Calculated properties

Calculations on the tin–vacancy pair moving on the silicon sublattice in 4H-silicon carbide (space group P6<sub>3</sub>mc) (path: the lowest for long-range travel within one plane, charge -2) with r2SCAN meta-GGA (remark: not checked against measurements) yield a migration barrier of 2.99 eV.
Calculations on the C11b-phase WSi<sub>2</sub> bicrystal boundary of symmetric tilt type, with grain boundary plane (201) and rotation axis [010] with GGA-PBEsol (remark: not checked against measurements; a lower structure may exist) yield a work of separation of 3.88 J/m².
Calculations on the reaction Ru(acac)* + H* → Ru* + Hacac* on Ru(10-11) (Hacac: acetylacetone (enol), acac: acetylacetonate) with RPBE//rev-vdW-DF2 (remark: this method puts whole depositions too far uphill; close to its periodic image, so may depend on the cell's size) yield a reaction energy (each species adsorbed separately) of 0.64 eV.
Calculations on the aqueous cleavage of the In-O bond of In(OH)2(H2O)-OZn(OH)(H2O)2 (a cluster model of an oxide of In, Ga, Zn or Sn, such as IGZO or ITO) by HF2⁻ (3 further explicit waters, etchant at 1 mol/L, a path on which the metal first binds the new group) with PBE0-D3(BJ)/SMD//B3LYP-D4 (remark: this method missed its lab check; the change with temperature is unreliable; the metal has fewer neighbors than in many solids, so may react far more easily than its film; the metal may hold too few waters; ωB97M-V's barriers on metals are below measured ones; forms with a further bridge, which can be much lower, were left out) yield a log10 of the Eyring rate per bond in s⁻¹ (80 °C, 1 mol/L of etchant) of 8.9.
Calculations on the titanium–tin neutral-atom pair in isolation (lowest electronic state found, spin-unrestricted) with scalar-relativistic r²SCAN yield an expectation value of S² (2 Å apart) of 6.08, an expectation value of S² (2.2 Å apart) of 6.15 and an expectation value of S² (2.4 Å apart) of 6.03.
With transition-state theory on r²SCAN-D4//PBE0-D3(BJ) with Lindemann falloff, we obtain for the gas-phase reaction SiH3N(C(CH3)(NCH(CH3)2))(CH(CH3)2) → SiHN(C(CH3)(NCH(CH3)2))(CH(CH3)2) + H2 (remark: the same calculation in ωB97M-V missed its lab check on main-group rates) a log10 of the rate constant in s⁻¹ (300 °C, in 100 Pa of N2) of -5.9.
Calculations on a Ru/a-HfO<sub>2</sub>/Ru metal–insulator–metal (MIM) stack with (0001) electrode faces with r2SCAN meta-GGA (remark: one small model of the interface) yield a number of Bader electrons gained by the electrode per interface area of -0.31 per nm².
Calculations on sulfur on the oxygen site in rocksalt magnesium oxide (net spin 0 μB at charge +4 and 1 μB at charge +3) with HISS (remark: a lower electronic state was found; one charge is never the lowest (negative U); an unsure charge correction; such values missed their lab check) yield a relaxation energy (charge +4, from the geometry of charge +3) of 3.83 eV and a relaxation energy (charge +3, from the geometry of charge +4) of 3.23 eV.
With LC-ωPBE-D3(BJ)/SMD//B3LYP-D4, we obtain for aqueous Si–Si hydrolysis of the silicon model cluster Si(OH)<sub>3</sub>–SiH<sub>3</sub> (3 further explicit waters, in pure water, associative path) (remark: this method missed its lab check) a Gibbs energy barrier at 25 °C (largest rise from the reactants or any minimum reached first) of 112.4 kJ/mol and a log10 of the Eyring rate per bond in s⁻¹ (25 °C, in pure water) of -6.9.
Calculations on the gas-phase dissociative electron attachment e⁻ + ZnMeCl → ZnCl + CH3⁻ with PBE0-D3(BJ)//ωB97X-D3(BJ) (remark: not checked against measurements) yield a thermochemical threshold energy at 0 K of 3.17 eV.
With GGA-PBEsol, we obtain for an isolated Ru adatom on Ta(110) with 25% Zn in the top layer (remark: not checked against measurements; the added element's arrangement is assumed) a hopping diffusion barrier in the easiest direction of 1.169 eV and a barrier for exchange with a surface atom of 0.867 eV.
Calculations on an O atom (bonded to 3 In and 1 Ga; 3.80 Å from the defect) at interstitial H (charge -1; as a hydroxyl; nearest metals Zn at 2.4 Å, Zn at 2.5 Å, In at 2.6 Å, Zn at 3.0 Å and Ga at 3.4 Å) in amorphous InGaZnO4 with r2SCAN meta-GGA (remark: not checked against measurements; a learned potential made the glass; metals trap two of the electrons, and in HSE06 such forms are almost never as stable as charge +1; without the cell's charged background, about 0.2 eV higher per unit of positive charge; with the core hole its sign may differ) yield an initial-state O 1s binding-energy shift (relative to its element's mean in the defect-free film) of -0.09 eV and an initial-state O 1s binding-energy shift (relative to the same atom without the defect) of -0.10 eV.